First-principles data

- Ti2InB2 in P-6m2: DFT (r2SCAN) r2SCAN logarithmically averaged phonon energy ħω_log 28.8 meV, electron–phonon coupling constant times mean square phonon energy in r2SCAN 228 meV²
- SrPt2B2C in I4/mmm: DFT (r2SCAN) r2SCAN logarithmically averaged phonon energy ħω_log 26.9 meV, electron–phonon coupling constant times mean square phonon energy in r2SCAN 496 meV²
- TmGaSi in I41md: DFT (r2SCAN) r2SCAN logarithmically averaged phonon energy ħω_log 13.2 meV, electron–phonon coupling constant times mean square phonon energy in r2SCAN 102 meV²
- Rh₂PdIn₃Ge₄ in I4/mmm, tetragonal: DFT (r2SCAN) r2SCAN logarithmically averaged phonon energy ħω_log 13.9 meV, electron–phonon coupling constant times mean square phonon energy in r2SCAN 84 meV²
- Mo2C in Pbcn: DFT (r2SCAN) r2SCAN logarithmically averaged phonon energy ħω_log 23.3 meV, r2SCAN London penetration depth λ_L in the clean limit 55 nm, r2SCAN superconducting coherence length in the clean limit 51 nm, Fermi-surface variation of the superconducting energy gap Δ calculated with r2SCAN 29 %, electron–phonon coupling constant times mean square phonon energy in r2SCAN 783 meV²
- ScGeTe in P4/nmm: DFT (r2SCAN) r2SCAN logarithmically averaged phonon energy ħω_log 13.1 meV, r2SCAN London penetration depth λ_L in the clean limit 48 nm, r2SCAN superconducting coherence length in the clean limit 134 nm, Fermi-surface variation of the superconducting energy gap Δ calculated with r2SCAN 64 %, electron–phonon coupling constant times mean square phonon energy in r2SCAN 186 meV²
- BeB2 in P63mc: DFT (r2SCAN) r2SCAN logarithmically averaged phonon energy ħω_log 73.1 meV, r2SCAN London penetration depth λ_L in the clean limit 55 nm, r2SCAN superconducting coherence length in the clean limit 829 nm, Fermi-surface variation of the superconducting energy gap Δ calculated with r2SCAN 124 %, electron–phonon coupling constant times mean square phonon energy in r2SCAN 2964 meV²
- Nb₃As₂Te₂ in P3̄m1, trigonal: DFT (r2SCAN) r2SCAN logarithmically averaged phonon energy ħω_log 11.3 meV, r2SCAN London penetration depth λ_L in the clean limit 105 nm, r2SCAN superconducting coherence length in the clean limit 51 nm, Fermi-surface variation of the superconducting energy gap Δ calculated with r2SCAN 60 %, electron–phonon coupling constant times mean square phonon energy in r2SCAN 194 meV²
- ThAu2 in P6/mmm: DFT (r2SCAN) r2SCAN logarithmically averaged phonon energy ħω_log 7.8 meV, λ⟨ω²⟩ 32 meV²
- Y₂PaRu₂ in Immm, orthorhombic: DFT (r2SCAN) r2SCAN logarithmically averaged phonon energy ħω_log 9.6 meV, r2SCAN London penetration depth λ_L in the clean limit 110 nm, clean-limit coherence length 25 nm, Fermi-surface variation of the superconducting energy gap Δ calculated with r2SCAN 45 %, electron–phonon coupling constant times mean square phonon energy in r2SCAN 128 meV²
- Li₃B₄C₄ in P2/m, monoclinic: DFT (r2SCAN) r2SCAN logarithmically averaged phonon energy ħω_log 61.4 meV, r2SCAN London penetration depth λ_L in the clean limit 64 nm, r2SCAN superconducting coherence length in the clean limit 13 nm, Fermi-surface variation of the superconducting energy gap Δ calculated with r2SCAN 168 %, electron–phonon coupling constant times mean square phonon energy in r2SCAN 5064 meV²
- MoZn2 in P63/mmc: DFT (r2SCAN) r2SCAN logarithmically averaged phonon energy ħω_log 16.2 meV, r2SCAN London penetration depth λ_L in the clean limit 68 nm, r2SCAN superconducting coherence length in the clean limit 187 nm, Fermi-surface variation of the superconducting energy gap Δ calculated with r2SCAN 37 %, electron–phonon coupling constant times mean square phonon energy in r2SCAN 177 meV²
- Tb₂Al in Pnma, orthorhombic: DFT (r2SCAN) r2SCAN logarithmically averaged phonon energy ħω_log 9.7 meV, r2SCAN London penetration depth λ_L in the clean limit 103 nm, r2SCAN superconducting coherence length in the clean limit 186 nm, Fermi-surface variation of the superconducting energy gap Δ calculated with r2SCAN 50 %, electron–phonon coupling constant times mean square phonon energy in r2SCAN 110 meV²
- ScW₂N₄ in Pnnm, orthorhombic: DFT (r2SCAN) r2SCAN logarithmically averaged phonon energy ħω_log 33.0 meV, r2SCAN London penetration depth λ_L in the clean limit 86 nm, r2SCAN superconducting coherence length in the clean limit 26 nm, Fermi-surface variation of the superconducting energy gap Δ calculated with r2SCAN 54 %, electron–phonon coupling constant times mean square phonon energy in r2SCAN 1501 meV²
- Rb3Po4O12 in Im-3m: DFT (r2SCAN) r2SCAN logarithmically averaged phonon energy ħω_log 40.8 meV, r2SCAN London penetration depth λ_L in the clean limit 66 nm, r2SCAN superconducting coherence length in the clean limit 53 nm, Fermi-surface variation of the superconducting energy gap Δ calculated with r2SCAN 15 %, electron–phonon coupling constant times mean square phonon energy in r2SCAN 1425 meV²
- Ti₄VMo₃C₈ in R3̄m, rhombohedral: DFT (r2SCAN) r2SCAN logarithmically averaged phonon energy ħω_log 27.9 meV, r2SCAN London penetration depth λ_L in the clean limit 56 nm, r2SCAN superconducting coherence length in the clean limit 33 nm, Fermi-surface variation of the superconducting energy gap Δ calculated with r2SCAN 44 %, electron–phonon coupling constant times mean square phonon energy in r2SCAN 1298 meV², depairing critical current density in the clean limit 98 MA/cm²